Computed values

formula & system & theory & remark & result \\
\hline
(0001) face of beta-Si$_{3}$N$_{4}$ carrying 6.0 NH$_{2}$ and 6.0 NH groups per square nanometer & etch step (*N)2(*NH)Si(SH) + HCl(g) → (*N)2(*NH)SiCl + H2S(g) (HCl replacing SH), computational cell spanning 1.50 nm² in the surface plane & HSE06-D3(BJ)//r2SCAN+rVV10 & r2SCAN+rVV10 missed its lab check on barriers; a higher saddle may lie on the way; a lower path may exist; a proton is already shared or passed in the adsorbed state; the saddle may be that of another motion & E$_{a}$ (from the adsorbed state) 2.35 eV \\
bare Au(111) & reaction H2 → H* + H* (dissociative adsorption), 1.16 nm² cell & RPBE//r2SCAN+rVV10 & r2SCAN+rVV10 missed its lab check on barriers & E$_{a}$ from the adsorbed state 1.18 eV; ΔE‡ measured from the infinitely separated reactants 1.22 eV; reverse barrier 0.58 eV; overall reaction barrier, maximum energy rise from any state to a subsequent state 1.22 eV \\
bare GaAs(110) surface & reaction AsH3(g) → AsH2* + H* (dissociative adsorption; AsH2 goes to the In atom and H to the As atom) at two bonded surface atoms (bare In and bare As), cell cross-section 1.35 nm² parallel to the surface & HSE06-D3(BJ)//r2SCAN+rVV10 & r2SCAN+rVV10 missed its lab check on barriers & E$_{a}$ from the adsorbed state 1.32 eV; ΔE‡ measured from the infinitely separated reactants 0.53 eV; reverse barrier 1.39 eV \\
α-AlF3(01-12) at its fivefold site & ligand transfer F* + SiHCl(CH3)2 → H* + SiFCl(CH3)2, which hands H to a top Al atom (originally bonded to 5 F), 1.92 nm² cell & r2SCAN+rVV10 & this method missed its lab check on barriers; a lower path may exist & E$_{a}$ from the adsorbed state 2.09 eV; relative energy of the transition state, with the separated reactants as zero 1.00 eV; reverse activation energy from the adsorbed products 0.09 eV \\
Si(100)-2×1 with the dangling bond of every dimer atom saturated by one F & etch step (*Si)2(*SiF)SiF + Cl2(g) → (*Si)2SiClF + *SiClF (Cl2 breaking the Si-Si dimer bond), computational cell spanning 1.18 nm² in the surface plane & HSE06-D3(BJ)//r2SCAN+rVV10 with a ωB97M-V cluster correction & r2SCAN+rVV10 missed its lab check on barriers; a lower path may exist; for an etchant aimed at that atom, though a free one may go elsewhere & E$_{a}$ (from the adsorbed state) 0.80 eV; transition-state energy minus the sum of the isolated reactant energies 0.60 eV; effective barrier (largest energy rise from an earlier to a later state along the pathway) 0.80 eV \\
amorphous SnO$_{2}$ network & reaction Sn-O + NH3 → Sn-NH2 + H-O of one molecule with one Sn-O bond, attack on the Sn of an SnO6 unit at one 2.01 Å bond chosen for a low saddle point, leaving O shared by 3 Sn at 132° and 138° to that bond & r2SCAN on r2SCAN+rVV10 geometries & barely checked against measurements; a learned potential made the glass; other bonds change too; probably about 0.2 eV too low, to judge by coupled cluster on molecules; the search is unsure in glasses with a metal; includes the molecule's move from another atom, where it may react more easily; the attacked bond doesn't fully break & activation energy relative to the molecule's lowest-energy state next to the bond 0.47 eV \\
adsorbate-free 4H-SiC(11$\bar{2}$0) & etch step CF3I(g) → CF2 (near the surface, with no covalent bond to it) + F (on 1 Si) + I (on 1 C and 1 Si) (CF3I breaking its C-I bond), simulation cell with a 1.07 nm² cross-section parallel to the surface & rev-vdW-DF2//r2SCAN+rVV10 & not checked against measurements & E$_{a}$ from the adsorbed state 0.29 eV; relative energy of the transition state, with the separated reactants as zero -0.71 eV; reverse barrier 0.78 eV \\
pristine Pd(111) surface & reaction NH3 → NH2* + H* (dissociative adsorption), cell cross-section 1.05 nm² parallel to the surface & r2SCAN+rVV10 & this method missed its lab check on barriers; r2SCAN+rVV10's magnetism here may be an artefact & E$_{a}$ from the adsorbed state 1.60 eV; ΔE‡ measured from the infinitely separated reactants 0.55 eV; reverse barrier 1.18 eV \\
InP(100)-(2×2), ending in P dimers with one H each & etch step *PH + HCl(g) → Cl (on 2 In) + *PH-H (HCl splitting its H-Cl bond), simulation cell with a 1.39 nm² cross-section parallel to the surface & r2SCAN+rVV10 & not checked against measurements & E$_{a}$ from the adsorbed state 0.62 eV; relative energy of the transition state, with the separated reactants as zero 0.22 eV; reverse barrier 1.27 eV \\
fluorinated β-Ga$_{2}$O$_{3}$(010) with 11.6 F/nm² & ligand transfer F* + CH3COCl → Cl* + CH3COF, which hands Cl to a top Ga atom (originally bonded to 3 F and 2 O), simulation cell with a 1.37 nm² cross-section parallel to the surface & rev-vdW-DF2//r2SCAN+rVV10 & r2SCAN+rVV10 missed its lab check on barriers; a lower path may exist; the barrier may be largely the molecule's release from another site; the saddle covers only part of the step; the surface is metastable, as it has a lower form & E$_{a}$ from the adsorbed state 0.29 eV; relative energy of the transition state, with the separated reactants as zero -0.68 eV \\
Ge(100) 2×1 with both atoms of every dimer bearing one H & etch step (*Ge)2GeI2 + I(g) → (*Ge)GeI3 + *Ge• (I• breaking the Ge-Ge back bond; once the site has reacted with 1 HI), simulation cell with a 1.28 nm² cross-section parallel to the surface & rev-vdW-DF2//r2SCAN+rVV10 & r2SCAN+rVV10 missed its lab check on barriers; a structure isn't fully relaxed; its electronic state is in doubt; semilocal DFT tends to lower or remove radicals' barriers; the saddle may be that of another motion & E$_{a}$ from an intermediate 0.15 eV; E$_{a}$,rev (from an intermediate) 0.33 eV; overall activation energy, taken as the largest climb from any state to a later one 0.15 eV \\
α-cristobalite SiO$_{2}$(101) with single silanols (one OH per surface Si) at 4.9 per nm² & reaction O-Fe(iPr-amd)* + H2O → O-Fe(OH)* + HiPr-amd (co-reactant's ligand exchange; following O-H* + Fe(iPr-amd)2 → O-Fe(iPr-amd)* + HiPr-amd; the grafted Fe is bonded to one O and one OH of the surface; iPr-amd = N,N'-diisopropylacetamidinato), cell cross-section 1.63 nm² parallel to the surface & rev-vdW-DF2//r2SCAN+rVV10 & r2SCAN+rVV10 missed its lab check on barriers; a higher saddle may lie on the way; a lower path may exist & E$_{a}$ from the adsorbed state 0.61 eV; ΔE‡ measured from the infinitely separated reactants -0.11 eV; reverse activation energy from the adsorbed products 0.98 eV; maximum uphill energy along the full pathway through desorption, from any state to any later one 1.66 eV \\
hydroxylated (0001) surface of α-Al$_{2}$O$_{3}$ with a bridging OH density of 15.3 nm⁻² & reaction O-H* + CoCp(CO)2 → O-Co(CO)2* + CpH (first ligand exchange), cell cross-section 1.37 nm² parallel to the surface & rev-vdW-DF2//r2SCAN+rVV10 & r2SCAN+rVV10 missed its lab check on barriers & E$_{a}$ from the adsorbed state 2.52 eV; ΔE‡ measured from the infinitely separated reactants 1.82 eV; reverse activation energy from the adsorbed products 0.12 eV \\
InGaZnO$_{4}$ (amorphous, OH coverage 6.9 nm⁻²) & reaction O-H* + SiH2Cl2 → O-SiH2Cl* + HCl (first ligand exchange), calculated in a cell of 1.16 square nanometers & RPBE//r2SCAN+rVV10 & r2SCAN+rVV10 missed its lab check on barriers; a higher saddle may lie on the way; one patch of a glass that a learned potential made & activation energy E$_{a}$ measured from the adsorbed state 0.05 eV; energy of the activated complex with the isolated reactants taken as zero 0.32 eV; reverse activation energy relative to the adsorbed products 0.48 eV; maximum rise in energy from any state to a later one on the full reaction and desorption profile 0.32 eV \\
pristine Ta(110) surface & reaction Et* → CH2=CH2* + H* (ligand's decomposition on a metal; following C2H6 → Et* + H), cell cross-section 1.23 nm² parallel to the surface & r2SCAN+rVV10 & - & activation barrier 0.31 eV; reverse barrier 0.88 eV \\
bare (110) facet of GaP & etch step (*Cl)2(*PH)GaCl → the surface without it + GaCl3(g) (GaCl3 leaving; once the site has reacted with 3 HCl), simulation cell with a 1.25 nm² cross-section parallel to the surface & RPBE//r2SCAN+rVV10 & not checked against measurements; no saddle was found & activation barrier 0.59 eV \\
bare (110) facet of GaSb & etch step (*Cl)(*SbH)GaCl2 → the surface without it + GaCl3(g) (GaCl3 leaving; once the site has reacted with 3 HCl), simulation cell with a 1.58 nm² cross-section parallel to the surface & RPBE//r2SCAN+rVV10 & not checked against measurements; no saddle was found & activation barrier 0.40 eV \\
hydroxylated anatase TiO$_{2}$(001) with 4.7 terminal OH/nm² & reaction O-H* + Si2Cl6 → O-Si(SiCl3)Cl2* + HCl (first ligand exchange; SiCl3 = trichlorosilyl), cell cross-section 1.28 nm² parallel to the surface & ωB97M-V//r2SCAN+rVV10 & r2SCAN+rVV10 missed its lab check on barriers; other bonds change too; the saddle may be that of another motion & E$_{act}$, greatest rise from an energy minimum to a first-order saddle point 0.52 eV; ΔE‡ measured from the infinitely separated reactants -0.20 eV; reverse reaction barrier measured from an intermediate 0.49 eV \\
bare (110) facet of In$_{0.5}$Ga$_{0.5}$As & etch step *InCl2 + Cl2(g) → *InCl2-Cl + Cl (on 1 As and 1 In), where Cl is shared with In (Cl2 splitting its Cl-Cl bond; once the site has reacted with 2 Cl2), simulation cell with a 1.46 nm² cross-section parallel to the surface & HSE06-D3(BJ)//r2SCAN+rVV10 & not checked against measurements; a barrierless path may exist; a lower path may exist; a surface atom is also pulled from its site; the alloy is an ordered stand-in; the saddle may be that of another motion & E$_{a}$ from an intermediate 0.43 eV; relative energy of the transition state, with the separated reactants as zero -0.38 eV; overall activation energy, taken as the largest climb from any state to a later one 0.43 eV \\
bare (10$\bar{1}$0) facet of AlN & etch step *AlCl2 + Cl2(g) → *AlCl2-Cl + Cl (on 1 Al and 1 N), where Cl is shared with Al (Cl2 splitting its Cl-Cl bond; once the site has reacted with 2 Cl2), simulation cell with a 0.93 nm² cross-section parallel to the surface & HSE06-D3(BJ)//r2SCAN+rVV10 & not checked against measurements; a barrierless path may exist; a higher saddle may lie on the way; a lower path may exist; the saddle covers only a later part of the step & forward activation energy, relative to the initial state (IS) 0.15 eV; relative energy of the transition state, with the separated reactants as zero -3.23 eV \\
otherwise H-covered GaN(0001) & reaction H2O(g) + CH3* → OH* + CH4(g) (exchange with a surface group; the molecule's H atom bonds to the surface group's C atom, and the rest of the molecule stays on the surface) at a surface Ga atom, H on three top atoms in four, a neighbouring Ga bears H, 1.05 nm² cell & RPBE//r2SCAN+rVV10 & not checked against measurements & E$_{a}$ from the adsorbed state 0.88 eV; ΔE‡ measured from the infinitely separated reactants 0.20 eV; reverse activation energy from the adsorbed products 0.61 eV \\
hydroxylated m-HfO$_{2}$($\bar{1}$11) surface bearing 2.3 terminal and 2.3 bridging OH plus 2.3 H$_{2}$O per nm² & reaction O-H* + Zr(NMe2)4 → O-Zr(NMe2)3* + HNMe2 (first ligand exchange), cell cross-section 1.31 nm² parallel to the surface & ωB97M-V//r2SCAN+rVV10 & r2SCAN+rVV10 missed its lab check on barriers; a barrierless path may exist; other bonds change too & E$_{a}$ from the adsorbed state 0.03 eV; ΔE‡ measured from the infinitely separated reactants -1.66 eV; reverse activation energy from the adsorbed products 0.36 eV \\
GaF$_{3}$ (01$\bar{1}$2) facet at its site of sixfold coordination & ligand transfer F* + TiCl4 → Cl* + TiFCl3, which hands Cl to a top Ga atom (originally bonded to 6 F), simulation cell with a 2.01 nm² cross-section parallel to the surface & ωB97M-V//r2SCAN+rVV10 & r2SCAN+rVV10 missed its lab check on barriers; a higher saddle may lie on the way; the saddle covers only part of the step; the saddle may be that of another motion & E$_{a}$ from the adsorbed state 0.81 eV; relative energy of the transition state, with the separated reactants as zero -0.76 eV; reverse activation energy from the adsorbed products 0.15 eV \\
hydrogenated a-Si containing 10 atomic percent hydrogen (represented by H$_{12}$Si$_{108}$) & reaction Si-H + H2S → Si-SH + H2 of one molecule with one Si-H bond, typical bond of 1.5 Å, target Si with 1 H and 3 Si neighbours, departing H with 1 Si neighbours & rev-vdW-DF2 on r2SCAN+rVV10 geometries & barely checked against measurements; a learned potential made the glass; other bonds change too; probably about 0.2 eV too low, to judge by coupled cluster on molecules; includes the molecule's move from another atom, where it may react more easily & activation energy relative to the molecule's lowest-energy state next to the bond 2.11 eV \\
clean GaAs(110) & reaction PH3(g) → PH2* + H* (dissociative adsorption; PH2 goes to the Ga atom and H to the Bi atom) at two bonded surface atoms (bare Ga and bare Bi), 1.35 nm² cell & r2SCAN+rVV10 & this method missed its lab check on barriers; a higher saddle may lie on the way & E$_{a}$ from the adsorbed state 1.62 eV; ΔE‡ measured from the infinitely separated reactants 0.82 eV; reverse barrier 0.73 eV \\
amorphous ZnSnO$_{3}$ network & reaction Zn-O + H2O → Zn-OH + H-O of one molecule with one Zn-O bond, at one typical 2.06 Å bond of the attacked ZnO5 unit, leaving-group O attached to 2 Sn and 2 Zn, its other bonds at 104°, 109° and 110° to this one & rev-vdW-DF2 on r2SCAN+rVV10 geometries & barely checked against measurements; a learned potential made the glass; other bonds change too; probably about 0.2 eV too low, to judge by coupled cluster on molecules; the search is unsure in glasses with a metal; the highest of 2 saddles; the H passes by way of another atom; a higher saddle may lie on the way & activation energy relative to the molecule's lowest-energy state next to the bond 0.32 eV \\
bare zinc-blende ZnS(110) & etch step ClF3(g) → ClF2 (on 1 S and 1 Zn) + F (on 1 Zn) (ClF3 breaking its Cl-F bond), simulation cell with a 1.22 nm² cross-section parallel to the surface & rev-vdW-DF2//r2SCAN+rVV10 & not checked against measurements; a barrierless path may exist & E$_{a}$ from the adsorbed state 0.08 eV; relative energy of the transition state, with the separated reactants as zero -1.11 eV; reverse barrier 0.33 eV \\
pristine GaAs(110) surface with +3.0% strain applied in the surface plane & reaction PH3(g) → PH2* + H* (dissociative adsorption; PH2 goes to the Ga atom and H to the As atom) at two bonded surface atoms (bare Ga and bare As), cell cross-section 1.44 nm² parallel to the surface & HSE06-D3(BJ)//r2SCAN+rVV10 & r2SCAN+rVV10 missed its lab check on barriers & E$_{a}$ from the adsorbed state 1.34 eV; ΔE‡ measured from the infinitely separated reactants 0.38 eV; reverse barrier 1.16 eV \\
clean (110) surface of AlAs & reaction GeH4(g) → GeH3* + H* (dissociative adsorption; GeH3 goes to the Al atom and H to the As atom) at two bonded surface atoms (bare Al and bare As), calculated in a cell of 1.36 square nanometers & HSE06-D3(BJ)//r2SCAN+rVV10 & r2SCAN+rVV10 missed its lab check on barriers & activation energy E$_{a}$ measured from the adsorbed state 1.11 eV; energy of the activated complex with the isolated reactants taken as zero 0.55 eV; reverse barrier 0.72 eV \\
Cl-terminated Si$_{0.5}$Ge$_{0.5}$(100)-(2×1) surface with one Cl per dimer atom & etch step Cl(g) → Cl (on the site's own Ge), with none of the surface's bonds parted, though Ge-Ge is stretched to 3.0 Å (the first reaction of Cl• near the Ge-Si dimer bond of (*Ge)2(*SiCl)GeCl), initial Ge coordination: Cl at 2.16, Ge at 2.44, Ge at 2.45, Si at 2.47 Å, lateral cell area 1.22 nm² & RPBE//r2SCAN+rVV10 & r2SCAN+rVV10 missed its lab check on barriers; another bond may react more easily; its electronic state is in doubt; one random arrangement of the alloy; semilocal DFT tends to lower or remove radicals' barriers; the etchant has already bound at the start; the saddle may be that of another motion & forward activation energy, relative to the initial state (IS) 0.22 eV \\
bare AlSb(110) surface & reaction H2O(g) → OH* + H* (dissociative adsorption; OH goes to the Al atom and H to the Sb atom) at two bonded surface atoms (bare Al and bare Sb), cell cross-section 1.61 nm² parallel to the surface & RPBE//r2SCAN+rVV10 & r2SCAN+rVV10 missed its lab check on barriers & E$_{a}$ from the adsorbed state 1.02 eV; ΔE‡ measured from the infinitely separated reactants 0.31 eV; reverse barrier 0.80 eV \\
bare Al(111) & reaction W(CO)5* → W(CO)4* + CO* (further dissociation; following W(CO)6 → W(CO)5* + CO*; the grafted W is bonded to three Al of the surface), 1.10 nm² cell & r2SCAN+rVV10 & not checked against measurements & activation barrier 0.57 eV; reverse barrier 0.05 eV \\